DFT results

With LDA, we obtain for Al2Ga2GeAs2Se (#5) (remark: doubtful: it includes the strain energy of another functional's geometry) an energy of mixing from Ga4GeAs2Se and Al4GeAs2Se in the I-42m structure of 1.684 meV/atom.